DFT results

compound	space group	theory	result
Ca3Sb4	Cmcm	r2SCAN+rVV10	unscreened free-electron (Drude) plasma energy 2.00 eV; minimum unscreened plasma energy over polarizations 1.36 eV; lowest plasmon energy ħω_pl 13.98 eV; solar absorptance of an opaque sample 49 %; VLT (10 nm film) 26 %; hyperbolic spectral bandwidth Δ(ħω) 0.20 eV
monoclinic Y3Pd2Ga4	C2/m	DFT (r2SCAN)	unscreened free-electron (Drude) plasma energy 2.92 eV; minimum unscreened plasma energy over polarizations 2.13 eV; lowest plasmon energy ħω_pl 13.62 eV; −ε′/ε″ (633 nm) 0.38; solar absorptance of an opaque sample 42 %; VLT (10 nm film) 29 %
orthorhombic V2Co3B2	Cmmm	DFT (r2SCAN)	unscreened free-electron (Drude) plasma energy 3.51 eV; minimum unscreened plasma energy over polarizations 2.91 eV; lowest plasmon energy ħω_pl 21.93 eV; solar absorptance of an opaque sample 39 %; VLT (10 nm film) 15 %; hyperbolic spectral bandwidth Δ(ħω) 0.00 eV
tetragonal RuZnSn4	I4/mcm	DFT (r2SCAN)	unscreened free-electron (Drude) plasma energy 2.24 eV; minimum unscreened plasma energy over polarizations 1.84 eV; lowest plasmon energy ħω_pl 14.05 eV; solar absorptance of an opaque sample 42 %; VLT (10 nm film) 12 %; hyperbolic spectral bandwidth Δ(ħω) 0.00 eV
tetragonal ScCo4P2	P4_2/mnm	DFT (r2SCAN)	unscreened free-electron (Drude) plasma energy 2.23 eV; minimum unscreened plasma energy over polarizations 1.78 eV; lowest plasmon energy ħω_pl 19.77 eV; −ε′/ε″ (633 nm) 0.16; solar absorptance of an opaque sample 42 %; VLT (10 nm film) 25 %
La2Ta3Si4	P21/c	DFT (r2SCAN)	unscreened free-electron (Drude) plasma energy 2.28 eV; minimum unscreened plasma energy over polarizations 1.94 eV; lowest plasmon energy ħω_pl 15.85 eV; solar absorptance of an opaque sample 47 %; VLT (10 nm film) 24 %; hyperbolic spectral bandwidth Δ(ħω) 0.00 eV
monoclinic NdRuSi2	P2_1/m	DFT (r2SCAN)	unscreened free-electron (Drude) plasma energy 3.68 eV; minimum unscreened plasma energy over polarizations 2.93 eV; lowest plasmon energy ħω_pl 17.02 eV; solar absorptance of an opaque sample 52 %; VLT (10 nm film) 30 %; hyperbolic spectral bandwidth Δ(ħω) 0.00 eV
tetragonal MgPd14Sb	P4/mmm	DFT (r2SCAN)	unscreened free-electron (Drude) plasma energy 3.89 eV; minimum unscreened plasma energy over polarizations 3.57 eV; −ε′/ε″ (633 nm) 0.61; solar absorptance of an opaque sample 31 %; VLT (10 nm film) 24 %; hyperbolic spectral bandwidth Δ(ħω) 0.00 eV
ZrPt2In7	I4/mmm	DFT (r2SCAN)	unscreened free-electron (Drude) plasma energy 5.13 eV; minimum unscreened plasma energy over polarizations 3.61 eV; lowest plasmon energy ħω_pl 12.56 eV; solar absorptance of an opaque sample 39 %; VLT (10 nm film) 16 %; hyperbolic spectral bandwidth Δ(ħω) 0.00 eV
BaSr2Mg2Ga2	R-3m	DFT (r2SCAN)	unscreened free-electron (Drude) plasma energy 1.98 eV; minimum unscreened plasma energy over polarizations 1.71 eV; lowest plasmon energy ħω_pl 10.08 eV; −ε′/ε″ (633 nm) 0.25; solar absorptance of an opaque sample 47 %; VLT (10 nm film) 33 %
cubic VCoRhZn	F-43m	DFT (r2SCAN)	unscreened free-electron (Drude) plasma energy 2.10 eV; lowest plasmon energy ħω_pl 15.38 eV; solar absorptance of an opaque sample 40 %; VLT (10 nm film) 10 %; average interband ε₂ between 800 and 2500 nm 37
tetragonal Cu15Ga	P4/mmm	DFT (r2SCAN)	unscreened free-electron (Drude) plasma energy 7.95 eV; minimum unscreened plasma energy over polarizations 7.78 eV; lowest plasmon energy ħω_pl 10.62 eV; −ε′/ε″ (633 nm) 1.7; solar absorptance of an opaque sample 19 %; VLT (10 nm film) 40 %
hexagonal SrMgAu	P-62m	DFT (r2SCAN)	unscreened free-electron (Drude) plasma energy 3.81 eV; minimum unscreened plasma energy over polarizations 3.46 eV; lowest plasmon energy ħω_pl 4.01 eV; transparency window width above the plasmon energy 0.00 eV; −ε′/ε″ (633 nm) 0.80; solar absorptance of an opaque sample 31 %
rhombohedral Mg2CuAu4Sn	R-3m	DFT (r2SCAN)	unscreened free-electron (Drude) plasma energy 7.05 eV; minimum unscreened plasma energy over polarizations 6.93 eV; lowest plasmon energy ħω_pl 11.92 eV; −ε′/ε″ (633 nm) 0.78; solar absorptance of an opaque sample 24 %; VLT (10 nm film) 19 %
Y2Ru2CP2	C2/m	DFT (r2SCAN)	unscreened free-electron (Drude) plasma energy 3.52 eV; minimum unscreened plasma energy over polarizations 2.71 eV; lowest plasmon energy ħω_pl 18.60 eV; solar absorptance of an opaque sample 49 %; VLT (10 nm film) 27 %; hyperbolic spectral bandwidth Δ(ħω) 0.00 eV
triclinic CdBiSb	P1	r2SCAN+rVV10	unscreened free-electron (Drude) plasma energy 5.67 eV; minimum unscreened plasma energy over polarizations 3.96 eV; lowest plasmon energy ħω_pl 12.78 eV; −ε′/ε″ (633 nm) 0.80; solar absorptance of an opaque sample 25 %; VLT (10 nm film) 17 %
tetragonal CrNi6Ga	P4/mmm	DFT (r2SCAN)	unscreened free-electron (Drude) plasma energy 3.33 eV; minimum unscreened plasma energy over polarizations 2.98 eV; lowest plasmon energy ħω_pl 13.02 eV; −ε′/ε″ (633 nm) 0.45; solar absorptance of an opaque sample 32 %; VLT (10 nm film) 16 %
CaMgAgZn	F-43m	DFT (r2SCAN)	unscreened free-electron (Drude) plasma energy 6.41 eV; lowest plasmon energy ħω_pl 10.55 eV; −ε′/ε″ (633 nm) 3.0; solar absorptance of an opaque sample 18 %; VLT (10 nm film) 51 %; average interband ε₂ between 800 and 2500 nm 42
tetragonal Y2VNi9	P4/mmm	DFT (r2SCAN)	unscreened free-electron (Drude) plasma energy 2.70 eV; minimum unscreened plasma energy over polarizations 2.53 eV; lowest plasmon energy ħω_pl 14.46 eV; solar absorptance of an opaque sample 39 %; VLT (10 nm film) 12 %; hyperbolic spectral bandwidth Δ(ħω) 0.00 eV
cubic La3Al	Pm-3m	DFT (r2SCAN)	unscreened free-electron (Drude) plasma energy 4.10 eV; lowest plasmon energy ħω_pl 10.37 eV; −ε′/ε″ (633 nm) 0.51; solar absorptance of an opaque sample 33 %; VLT (10 nm film) 18 %; average interband ε₂ between 800 and 2500 nm 42
tetragonal Ba2Ag4Ga3Ge	P-4m2	DFT (r2SCAN)	unscreened free-electron (Drude) plasma energy 3.89 eV; minimum unscreened plasma energy over polarizations 2.57 eV; lowest plasmon energy ħω_pl 10.58 eV; −ε′/ε″ (633 nm) 0.64; solar absorptance of an opaque sample 34 %; VLT (10 nm film) 29 %
hexagonal CaIr3Ge2	P6/mmm	DFT (r2SCAN)	unscreened free-electron (Drude) plasma energy 6.01 eV; minimum unscreened plasma energy over polarizations 3.19 eV; lowest plasmon energy ħω_pl 18.42 eV; −ε′/ε″ (633 nm) 0.28; solar absorptance of an opaque sample 36 %; VLT (10 nm film) 30 %
hexagonal HfTiZn6	P-6m2	DFT (r2SCAN)	unscreened free-electron (Drude) plasma energy 4.01 eV; minimum unscreened plasma energy over polarizations 3.84 eV; lowest plasmon energy ħω_pl 15.00 eV; −ε′/ε″ (633 nm) 0.05; solar absorptance of an opaque sample 44 %; VLT (10 nm film) 27 %
monoclinic Ca2AlSi	P2_1/m	DFT (r2SCAN)	unscreened free-electron (Drude) plasma energy 2.54 eV; minimum unscreened plasma energy over polarizations 1.82 eV; lowest plasmon energy ħω_pl 12.63 eV; solar absorptance of an opaque sample 57 %; VLT (10 nm film) 33 %; hyperbolic spectral bandwidth Δ(ħω) 0.04 eV